Computed values

[HSE06] c-boron nitride, N_i, charge +1, spin 1, about D2d symmetry, nucleus: B with 4 N at 1.55 to 1.56 Å, 6.04 Å from the atom with the most spin, mean of 8 alike: quadrupole coupling eQVzz/h of ¹¹B = 0.06 MHz, net spin on the atom (in its Voronoi cell) = 0.001 electrons, net p spin on the atom (in its PAW sphere) = 0.001 electrons